Calculated properties

F diffusion into the Si-terminated Mo3Si(110) surface, F coverage 1.5 atoms/nm², from the most stable surface site to the most stable subsurface site up to 2.15 Å deep by rev-vdW-DF2 (remark: not checked against measurements; the saddle leads to a state with a displaced host atom) → overall barrier (without zero-point energy) 5.36 eV, zero-point correction to the barrier -0.02 eV, rate prefactor (300 °C) 2.4e+12 s⁻¹
wurtzite Al0.75Sc0.25N co-doped with Be on 4.17% of cation sites and O on 4.17% of anion sites, zero pressure, one Al34Sc12Be2N46O2 SQS by r2SCAN+rVV10 (remark: this method missed its lab check) → electromechanical coupling kt² 17.1 %
monoclinic HfO2 (space group P21/c), interstitial copper atom, charge +2, spin 1/2, about Ci symmetry, nucleus: Hf with 7 O at 2.04 to 2.23 Å and 1 Cu at 2.55 Å, 2.55 Å from the atom with the most spin, mean of 2 alike by PBEsol on HSE06 geometries → net spin on the atom (in its Voronoi cell) -0.005 electrons
clean W(110) surface, reaction Ru(EtCp)2 → C14H17Ru* + H* (by C-H scission; Ru(EtCp)2 = bis(ethylcyclopentadienyl)ruthenium) at a full inhibitor layer of 3-hexyne (bound by hexyne → C6H9* + ½ H2; 3.4 per nm²), 1.48 nm² supercell by r2SCAN+rVV10 (remark: an unconfirmed saddle) → reacting C-H distance at the transition state 1.51 Å, reacting H-W distance at the transition state 2.21 Å, reacting C-W distance at the transition state 2.43 Å
low-density amorphous structure of InGaZnO4 at 5.24 grams per cubic centimetre, O vacancy holding one H (charge 0; as H on metal; the missing O was bonded to 1 In, 1 Ga and 1 Zn; nearest metals Ga at 1.9 Å, Zn at 2.3 Å, In at 2.3 Å, Zn at 2.7 Å and In at 3.2 Å) by LAK on r2SCAN geometries (remark: not checked against measurements; a learned potential made the glass; it may ionize in a larger cell; this form is never the stable one in HSE06) → standard deviation of the whole ESR pattern from In, Ga and H hyperfine splittings 720.1 mT, standard deviation of the whole ESR pattern from In, Ga and H hyperfine splittings (without the nucleus that adds most) 11.0 mT, participation ratio of the spin (as a share of a cell of about 170 atoms) 0.025
wurtzite OZn (space group P63mc), tin substituting for zinc, charge +2, atom: O with 1 Sn at 1.97 Å and 3 Zn at 2.07 to 2.09 Å, 2.0 Å from the defect by r2SCAN ΔSCF (remark: such values missed their lab check) → core-level O 1s binding-energy shift (relative to the perfect crystal) 1.78 eV, initial-state part of the O 1s shift (relative to the perfect crystal) 1.92 eV, final-state (screening) part of the O 1s shift (relative to the perfect crystal) -0.14 eV
asymmetric 81° grain boundary (5 -2 2)/(-9 5 -6) in L10 TiAl by PBEsol + Landauer transport (remark: the same calculation in r2SCAN missed its lab check on pure metals' clean boundaries; without spin, though a magnetic state lies lower) → specific resistance 1.48 fΩ m², mean electron reflection probability (incident from the (5 -2 2) grain) 56.8 %, mean electron reflection probability (incident from the (-9 5 -6) grain) 56.5 %, Landauer conductance per area 0.3819 ×10¹⁵ S/m²
gas-phase reaction Pd(PMe3)3 → Pd(PMe3)2 + PMe3 by PBE0-D3(BJ) → Pd-P distance to the leaving ligand in the reactant 2.289 Å, total Wiberg-Mayer bond order to the leaving ligand 0.47, relaxed force constant of the bond that breaks 131 N/m, Bader charge on the leaving ligand in the reactant 0.10 e, electronic dissociation energy to unrelaxed fragments 142 kJ/mol
ScCp3 adsorbed on bare Cu(111), undissociated, 1.14 molecules/nm² by vdW-DF2 (remark: the same calculation in r2SCAN+rVV10 missed its lab check; partly dissociated, with a bond stretched by over 18%) → adsorption energy (negative if bound) -0.72 eV
amorphous InGaZnO_x (In/Ga/Zn molar ratio 1/1/4), O atom (bonded to 1 Ga and 2 Zn at 1.82 to 1.94 Å), quenched structure 3, no defects by HSE06 on r2SCAN geometries (remark: such values missed their lab check; a learned potential made the glass) → quadrupole coupling C_Q of ¹⁷O 4.20 MHz
Ba-doped antipolar orthorhombic Pbca ZrO2 with 3.12% Ba on the cation sites and 1.56% charge-compensating O vacancies on the O sites, εxx = εyy = 0% referred to the polar phase's (111) plane, this phase's own lowest-energy orientation, one SQS realization, Zr31BaO63 by r2SCAN+rVV10 → mean Bader charge of Ba 1.54 e, mean Bader charge of Zr 2.69 e, mean Bader charge of O -1.34 e
unsaturated bond on a Ga atom bonded to three N atoms, close to the interface of SiO2 on the polar faces of Al0.25Ga0.75N, 0.6 Å into the Al0.25Ga0.75N from interface 1, the metal face, (0001), of Al0.25Ga0.75N against SiO2, total charge 0, reaction: Ga• + HCl → Ga-Cl + H by LC-ωPBE + transition-state theory with a kT/h prefactor (remark: one path at one site in one model; the released atom ends up bonded, not free; an end point may not be fully relaxed; may include a change elsewhere in the stack; more than one step, with one saddle converged; not checked against measurements) → log10 of the zero-point-corrected reverse rate per second (at 125 °C) 2.4, log10 of the zero-point-corrected reverse rate per second (at 400 °C) 6.9
reaction of TiF4 with Si2Cl6 to form Ti(SiCl3)F3 and SiCl3F in the gas phase by ωB97M-V//ωB97X-D3(BJ) (remark: not checked against measurements; a far lower saddle may exist) → activation enthalpy at 298 K (from separated reactants, singlet path) 188.8 kJ/mol
clean Ru(0001) surface, reaction [C5H7O2]* + HfCp2Cl2 → Cl* + [C5H7O2]Hf(C5H5)2Cl* (HfCp2Cl2 = dichlorobis(cyclopentadienyl)hafnium) at a full inhibitor layer of acetylacetone (enol) (bound by Hacac → C5H7O2* + ½ H2; 2.5 per nm²), less one molecule per cell,, cell footprint 1.57 nm², gas pressure set to 10 Pa by transition-state theory on rev-vdW-DF2//r2SCAN+rVV10 (remark: not checked against measurements; with estimated vibrations) → log10 of the rate constant of the reaction from the adsorbed state in s⁻¹ (250 °C) 6.6
amorphous In-Zn-O with In:Zn = 2:1, O atom (of a hydroxyl; neighbours Zn at 1.98 Å (which has 4 O), Zn at 2.15 Å (5 O), In at 2.30 Å (5 O); H at 0.968 Å; 0.97 Å from the defect) at interstitial H (charge -1; as a hydroxyl; nearest metals Zn at 2.3 Å, Zn at 2.5 Å, In at 2.7 Å, In at 2.9 Å and In at 2.9 Å) by r2SCAN ΔSCF (remark: a learned potential made the glass; it may ionize in a larger cell; metals trap two of the electrons, and in HSE06 such forms are almost never as stable as charge +1; includes a lasting rearrangement of the glass; without the cell's charged background, about 0.2 eV higher per unit of positive charge) → core-level O 1s binding-energy shift (relative to its element's mean in the defect-free film) 1.29 eV
C-doped Σ7 (321)[-111] symmetric tilt grain boundary of bcc Mo, interstitial solute, 2.69×10¹⁴ atoms/cm² by r²SCAN (remark: the solute changed the boundary's structure) → shortest C-Mo distance 2.13 Å, Bader charge of the C solute -1.48 e, expansion normal to the boundary, relative to the clean one 0.07 Å
2H-WSe2 (space group P63/mmc), interstitial Cl by r2SCAN+rVV10 → distance from the Cl atom to its nearest neighbour, Se (charge +1) 2.25 Å, distance from the Cl atom to its nearest neighbour, Se (charge -1) 2.71 Å
gaseous MoO2Cl(OH), name: chloro(hydroxo)dioxomolybdenum by ωB97M-V//ωB97X-D3(BJ) → change in the cation's energy on relaxing from the neutral's geometry -0.48 eV, change in the anion's energy on relaxing from the neutral's geometry -0.98 eV
bare Co(0001) surface, ordered monolayer of the thiol C12H23F3S (R-SH → RS* + ½ H2, R = 12,12,12-trifluorododecyl), 3.81 × 10¹⁴ molecules/cm², 1 per cell by rev-vdW-DF2 (remark: this kind of calculation missed its lab check) → monolayer thickness (from the uncoated surface's top atom to the molecules', not counting H) 13.7 Å
β-Ga2O3 (space group C2/m), chromium substituting for gallium, charge 0, spin 3/2, on the Ga site with 6 O at a mean 2.00 Å, about Cs symmetry, nucleus: Cr with 6 O at 1.96 to 2.04 Å, part of the defect and with the most spin by HSE06 (remark: transition-metal guests' couplings missed their lab check; the orbital term is left out, and may be large) → principal ⁵³Cr hyperfine value (smallest in size) 28.5 MHz, principal ⁵³Cr hyperfine value (middle in size) 30.4 MHz, principal ⁵³Cr hyperfine value (largest in size) 31.8 MHz, core-polarization part of the isotropic ⁵³Cr hyperfine coupling 55.4 MHz
amorphous Ga-Zn-O with Ga:Zn = 1:5, Zn atom (neighbours O at 1.94, 1.96 and 2.03 Å; H at 1.72 Å; nearest metal Zn at 2.67 Å; 1.72 Å from the defect) at an O vacancy holding one H (charge -1; as H on metal; the missing O was bonded to 4 Zn; nearest metals Zn at 1.4 Å, Zn at 1.6 Å, Zn at 1.8 Å, Zn at 2.2 Å and Zn at 3.6 Å) by HSE06 on r2SCAN geometries (remark: such values missed their lab check; a learned potential made the glass; metals trap two of the electrons, and in HSE06 such forms are almost never as stable as charge +1; the sign means little, as η is near 1) → quadrupole coupling C_Q of ⁶⁷Zn -23.4 MHz, field-gradient asymmetry η 0.94
diamond cubic Si (space group Fd-3m), In on Si's site next to Zn on Si's site, charge 0, spin 1/2, about Cs symmetry, nucleus: Si with 3 Si at 2.32 to 2.36 Å and 1 In at 2.54 Å, 4.56 Å from the atom with the most spin, mean of 2 alike by DD-PBE0 on HSE06 geometries (remark: the cell is far too small for this state; the isotropic part lacks core polarization) → isotropic ²⁹Si hyperfine coupling a -5.89 MHz, axial ²⁹Si hyperfine coupling b (A∥ = a + 2b) -5.76 MHz
breaking of the Si-O bond in a cluster model of SiGe oxide, SiF3-OGe(OH)3, on reaction with H3PO4 in the aqueous phase, plus 3 explicit H2O, etchant conc. 1 M, proceeding associatively by PBE0-D3(BJ)/SMD//B3LYP-D4 (remark: this method missed its lab check) → Gibbs energy of the fourth intermediate relative to the separated reactants (adduct, 25 °C) 30.3 kJ/mol, Gibbs energy of the fifth transition state relative to the separated reactants (Si-O breaks, 25 °C) 35.6 kJ/mol, Gibbs energy of the product complex relative to the separated reactants (25 °C) 21.0 kJ/mol
hydroxylated α-Al2O3(0001), with 15.3 bridging OH per nm², ordered monolayer of the silanetriol C10H7F17O3Si (O-H* + R-Si(OH)3 → O-Si(OH)2R* + H2O, R = 1H,1H,2H,2H-perfluorodecyl), 3.41 molecules per nm², 2 per cell by rev-vdW-DF2 (remark: this kind of calculation missed its lab check; such tilts were far too large; the silanes aren't cross-linked) → mean tilt of the tails from the surface normal 30 degrees
RuAl (space group Pm-3m), free-standing 1.05 nm thick (110) film, 5 atomic layers, with 7.9 F atoms/nm² adsorbed in an ordered layer on the top face by r²SCAN (remark: magnetic here, unlike the bulk, perhaps spuriously; functionals differ widely on its moments) → density of states at the Fermi level (per atom of the conductor) 0.798 states/(eV atom)
a-SiO2 with a surface OH coverage of 4.1 per nm², reaction O-H* + Hf(OtBu)4 → O-Hf(OtBu)3* + tBuOH (Hf(OtBu)4 = tetrakis(tert-butoxo)hafnium) at a full inhibitor layer of acetic acid (bound by AcOH + OH* → C2H3O2* + H2O; 3.4 per nm²), less one molecule per cell,, 1.45 nm² supercell by rev-vdW-DF2//r2SCAN+rVV10 (remark: not checked against measurements; one patch of a glass that a learned potential made; the separated products may be too high; the slab has a lower form) → reaction energy (from the separated reactants to the separated products) -0.66 eV
MoSi2 (space group I4/mmm), tungsten substituting for silicon by r²SCAN → relaxation volume (225-site supercell) 7.5 Å³, distance from the defect atom to the nearest Mo atom 2.62 Å, Bader charge of the W defect atom 0.39 e
Nb7P4 (space group C2/m), relaxed using the r2SCAN functional, b the shortest axis and a the longest by PBEsol + Boltzmann transport with a constant relaxation time (remark: the same calculation in r2SCAN missed its lab check on Hall coefficients for a constant mean free path) → ordinary weak-field Hall coefficient at 295 K (negative if electron-like) (averaged over directions) -5.05 ×10⁻¹⁰ m³/C
perovskite-structured SrTiO3, (110) film clamped to the lattice of CaRuO3, space group Imm2 by PBEsol (remark: not checked against measurements) → lowest zone-center optical phonon (20-atom cell, no LO-TO splitting) 55 cm-1, highest zone-center optical phonon (20-atom cell, no LO-TO splitting) 845 cm-1
gas-phase dissociative electron attachment e⁻ + SnH2(NMe2) → SnH2⁻ + NMe2 by ωB97M-V//ωB97X-D3(BJ) (remark: not checked against measurements) → thermochemical threshold energy at 0 K 0.41 eV
CSi (space group F-43m), substitutional Zr solute on the Si site at a coherent (111) twin boundary, rotational twin, defect charge q = 0 by HSE06 on r2SCAN geometries (remark: not checked against measurements) → segregation energy (on the site nearest the fault plane, negative if bound) 0.017 eV, segregation energy (on the lowest site near the fault, negative if bound) -0.210 eV
C (space group Fd-3m), arsenic–vacancy pair, charge 0, spin 1/2, about C2h symmetry, nucleus: C with 4 C at 1.54 to 1.56 Å, 2.47 Å from the atom with the most spin, mean of 4 alike by PBEsol on HSE06 geometries → isotropic ¹³C hyperfine coupling a 4.84 MHz, axial ¹³C hyperfine coupling b (A∥ = a + 2b) 1.64 MHz, net spin on the atom (in its Voronoi cell) 0.011 electrons